Within B3LYP-D4/C-PCM, the second intermediate of Si–N bond scission in Si(NH2)3–NH2 (silicon nitride cluster model) by F⁻ in aqueous solution (3 further explicit waters, etchant at 1 mol/L, associative path; at this point: adduct) is found to have a Si–N distance to the leaving group of 1.743 angstrom and an entering group–reaction centre–leaving group bond angle of 92 deg. Within ωB97M-V/SMD//B3LYP-D4, the transition state in the aqueous cleavage of the Si-Cl bond of Si(SiH3)3-Cl (a cluster model of silicon after a halogen's etch) by acid hydrolysis with H3O⁺ (no further explicit waters, etchant at 1 mol/L, direct path with no adduct; at this point: Si-O forms, Si-Cl breaks and H transfer) is found to have a Wiberg bond index (WBI) for the Si-Cl bond to the departing group of 0.17, an IAO charge on the central Si atom of 0.31 e, an IAO atomic charge on the departing Cl atom of -0.36 e and a WBI of the forming Si–O bond of 0.11. atomic N on Cp-precovered Rh(111) (1.9 Cp/nm²) (1.57 nm² surface supercell) was studied in RPBE//rev-vdW-DF2 (remark: the same calculation in rev-vdW-DF2 missed its lab check on clean surfaces), where its formation energy relative to NH3(g) and H2(g) equals 0.79 eV. the aqueous conversion of [Ge(C6H4O2)2(OH)(H2O)]⁻ (octahedral, singlet, ligand bound by 4 phenolic O) to [Ge(C6H4O2)2(OH)]⁻ (trigonal bipyramidal, singlet, ligand bound by 4 phenolic O) (balanced by liquid water; ligand, in any protonation state: catecholate) was studied in LC-ωPBE-D3(BJ)/SMD//B3LYP-D4 with no outer waters (remark: not checked against measurements), where its standard free energy change ΔG° at 25 °C equals -27.2 kJ/mol. Within r²SCAN-D4/SMD//B3LYP-D4, the aqueous reaction of H3PO4 with Si(OH)3–NHSi(NH2)3 (a molecular model of silicon nitride) to cleave the Si–N linkage (3 additional explicit water molecules, 1 M etchant, associative mechanism) (remark: this method missed its lab check; in ωB97M-V/SMD it lies below a neighboring minimum, so is no barrier from that side) is found to have a ΔG‡(TS2) with respect to the separated reactants for Si–N bond scission at 25 °C of -13.7 kJ/mol. Within binary-encounter-Bethe (BEB) theory on G0W0 levels//ωB97X-D3(BJ), gaseous Hf(SH)3 (name: tris(sulfanyl)hafnium) (remark: not checked against measurements) is found to have a Maxwellian electron-impact ionization rate coefficient at Te = 2 eV of 9.9e-16 m³/s, a Maxwellian electron-impact ionization rate coefficient at Te = 3 eV of 6.5e-15 m³/s, a Maxwellian electron-impact ionization rate coefficient at Te = 5 eV of 3.5e-14 m³/s and a Maxwellian electron-impact ionization rate coefficient at Te = 10 eV of 1.5e-13 m³/s. Within r2SCAN, He interstitial migration in palladium silicide (Pd2Si) (P-62m) (highest saddle point for diffusion in the (001) plane, He coordinated by 3 Pd) is found to have a Bader charge on He of -0.08 e and a V_Bader(He) of 4.0 Å³. Within RPBE ΔSCF on r²SCAN+rVV10 geometries, a surface Ti atom (bonded to 2 H and 9 Ti, and to 2 C of the adsorbate; 0.5 Å above the adsorbate-free surface's top heavy atom) beside reacted SiMe3(NHSiMe3) (split into C6H12NSi2 (on Ti) and 7 × H (on Ti)) on bare Ti(0001) slab (adsorbed at a surface density of 0.84 × 10¹⁴ per cm²) (remark: its lab check passed, but had no case like this; other products may be lower) is found to have a binding energy of the Ti 2p3/2 photoemission line (zero at the Fermi level, calibrated using one measured line) of 454.06 eV and a ΔEB(Ti 2p3/2) relative to the substrate line of 0.32 eV. La impurity in tantalum nitride (Ta4N5) (I4/m) (chemical potentials bounded by the elemental phases or spontaneous vacancy formation, competing compounds not considered) was studied in optB86b-vdW on r²SCAN geometries (remark: not checked against measurements; this route is in doubt), where its activation energy for interstitial diffusion at equilibrium under Ta-rich conditions, referenced to the most stable site equals 5.19 eV and its activation energy for interstitial diffusion at equilibrium under N-rich conditions, referenced to the most stable site equals 7.60 eV. Pt_Ta substitutional defect in amorphous TaC (site-averaged) was studied in RPBE on r²SCAN geometries (remark: not checked against measurements; a learned potential made the glass; other atoms move most in some hops; some hops don't start from their lowest state; sites were chosen for an easy hop of the host's atom), where its barrier to jump into a neighbouring Ta vacancy equals 0.49 eV. vacancy-compensated La-doped HfO2 in the antipolar Pbca structure, 6.25% La on cation sites, 1.56% V_O on O sites (epitaxially strained to the (111) plane of the polar phase at -3% biaxial strain, in its own lowest-energy orientation, single Hf30La2O63 SQS) was studied in LDA (remark: not checked against measurements), where its shortest pseudocubic lattice parameter equals 4.922 angstrom, its middle pseudocubic lattice parameter equals 4.984 angstrom and its long-axis lattice parameter of the pseudocubic cell equals 5.151 angstrom. Within r2SCAN, an In atom (bonded to 6 O; 3.76 Å from the defect) at interstitial H (charge -1; as H on metal; nearest metals In at 1.8 Å, Zn at 1.9 Å, Ga at 2.7 Å, Zn at 2.8 Å and In at 3.6 Å) in a-In–Ga–Zn–O with cation ratio In:Ga:Zn = 2:1:2 (remark: not checked against measurements; a learned potential made the glass; usually not the lowest form at this charge; includes a lasting rearrangement of the glass; without the cell's charged background, about 0.2 eV higher per unit of positive charge; with the core hole its sign may differ) is found to have a ΔEB(In 1s, initial state) with respect to the pristine-film In average of -0.08 eV and an initial-state indium 1s core-electron binding energy minus that of the same atom without the defect of 0.02 eV. Pt incorporated on the Bi sublattice (PtBi) in BiSbTe3 (P2/m) (ordered alloy, elemental reference states for all atomic chemical potentials) was studied in r²SCAN+rVV10 with HSE06 band edges (remark: an unsure finite-size correction; not checked against measurements), where its formation energy ΔEf with the Fermi level at the center of the bandgap equals 0.77 eV and its equilibrium charge state for a mid-gap Fermi level equals 1 e. gaseous Pt(PF3)3 (name: tris(trifluorophosphine)platinum) was studied in binary-encounter-Bethe (BEB) theory on G0W0 levels//ωB97X-D3(BJ) (remark: not checked against measurements), where its total ionisation cross section σ_ion for 10 eV electrons equals 0.0980 Å², its total ionisation cross section σ_ion for 12 eV electrons equals 0.896 Å², its total ionisation cross section σ_ion for 15 eV electrons equals 2.28 Å², its total ionisation cross section σ_ion for 20 eV electrons equals 5.61 Å², its total ionisation cross section σ_ion for 30 eV electrons equals 12.9 Å² and its total ionisation cross section σ_ion for 50 eV electrons equals 20.2 Å². Within TASK, a V_O–H complex near the Si(001)/Si4O5N2 interface (in the silicon, 0.6 Å away from interface 2) (remark: one site in one model; the same calculation in HSE06 missed its lab check) is found to have a 0/-1 CTL with respect to the VBM of Si of 0.73 eV. Within r²SCAN+rVV10, the ligand transfer O* + SOCl2 → O-SOCl* + Cl*, which hands Cl to a top La atom (originally bonded to 6 O) on clean (0001) face of hexagonal-phase La2O3 (surface unit cell of 1.20 nm²) (remark: not checked against measurements) is found to have a binding energy of the reactant on the surface before reaction (negative if bound) of -0.99 eV and a reaction energy relative to the separated reactants of -2.46 eV. Within r2SCAN, Ir interstitial migration in molybdenum silicide (MoSi2) (I4/mmm) is found to have a magnetic moment of Ir at the transition state of 0 μB, a saddle-point relaxation volume of 28.0 Å³, a nearest iridium-silicon distance at the transition state of 2.16 angstrom and a nearest iridium-molybdenum distance at the transition state of 2.46 angstrom. An O atom (bonded to 3 Ga; 3.82 Å from the defect) (the higher in coupling of 2 such) at an O vacancy holding two H (charge 0; as two H on metals; the missing O was bonded to 2 Ga and 1 Zn; nearest metals Ga at 1.8 Å, Ga at 2.4 Å, Zn at 2.6 Å, Ga at 3.0 Å and Ga at 3.6 Å) in a-In–Ga–Zn–O with cation ratio In:Ga:Zn = 1:4:1 was studied in HSE06 on r²SCAN geometries (remark: such values missed their lab check; a learned potential made the glass; includes a lasting rearrangement of the glass), where its ¹⁷O quadrupole coupling constant (C_Q) equals 5.94 MHz. Within HSE06, a vacancy of Ti in tetragonal SrTiO3 (I4/mcm) (net spin 1 μB at charge -1 and 0 μB at charge -2, in a metastable form at charge -1) (remark: one charge is never the lowest (negative U); depends on the cell's size; may include a distortion of the host itself; such values missed their lab check) is found to have an effective vibrational energy ħΩ of the charge -1 state along the -1/-2 configuration coordinate of 30 meV, a reorganisation energy λ for q = -2, starting at the q = -1 equilibrium geometry of 1.74 eV, a Huang-Rhys parameter for charge state -2, from the relaxed geometry of charge state -1 of 45, an effective vibrational energy ħΩ of the charge -2 state along the -1/-2 configuration coordinate of 34 meV and a spectral width of the emission at T = 0 K (e⁻ capture, initial q = -1) of 0.65 eV. a single Mg adatom on diamond(111), with one H on each top C atom was studied in transition-state theory on rev-vdW-DF2 (remark: the same calculation in r2SCAN+rVV10 missed its lab check on barriers; a barrier under about 0.01 eV isn't resolved; the prefactor is assumed, and may be tenfold off; only a scale, as the barrier is under 3 kT), where its site-to-site jump frequency per path along the easiest direction at 25 °C equals 6.2e+12 s⁻¹, its site-to-site jump frequency per path along the easiest direction at 100 °C equals 7.8e+12 s⁻¹, its site-to-site jump frequency per path along the easiest direction at 250 °C equals 1.1e+13 s⁻¹ and its site-to-site jump frequency per path along the easiest direction at 400 °C equals 1.4e+13 s⁻¹. Within PBEsol, titanium boride (TiB2) (P6/mmm) (structure type AlB2, tensile axis ∥ [0001], other σij = 0) (remark: not checked against measurements; in r2SCAN an instability sets in before the peak) is found to have an ε_eng at peak tensile stress of 35 %. B on Mg's site next to a vacancy of Mg in MgO (Fm-3m) (charge 0, spin 1/2, about Cs symmetry, nucleus: B with 3 O at 1.39 to 1.45 Å and 2 Mg at 2.40 Å, part of the defect, 3.34 Å from the atom with the most spin) was studied in HSE06 (remark: HSE06, which gave the structure, may spread the hole too far), where its ¹¹B quadrupolar coupling constant CQ equals 3.46 MHz, its ηQ equals 0.32 and its spin-up minus spin-down electron count in the atom's Voronoi cell equals -0.001 electrons. A Zn atom (bonded to 5 O; 3.57 Å from the defect) at an O vacancy holding one H (charge +1; as H on metal; the missing O was bonded to 3 In and 1 Zn; nearest metals Zn at 2.0 Å, In at 2.3 Å, In at 2.4 Å, In at 2.8 Å and In at 2.8 Å) in amorphous In-Ga-Zn oxide (In:Ga:Zn = 5:1:6) was studied in LAK on r²SCAN geometries (remark: such values missed their lab check; a learned potential made the glass; the sign means little, as η is near 1), where its electric quadrupole interaction constant C_Q(⁶⁷Zn) equals -18.4 MHz. Within HSE06, Ge incorporated on the Al sublattice next to S incorporated on the N sublattice (GeAl–SN) in aluminum nitride (AlN) (lowest-energy configuration for each charge state) (remark: not checked against measurements) is found to have a relaxation volume in charge state 0 of 17.5 Å³, a biaxial strain coefficient of the formation energy, (001) plane, tensile strain positive, charge state q = 0 of -274 meV/%, a dE_f/dε for uniaxial stress ∥ [100] (ε > 0 in tension, q = 0, min. over orientations) of -102 meV/% and a maximum ∂E_form/∂ε over orientations, uniaxial tension along [100] with lateral relaxation, charge state 0 of -95 meV/%.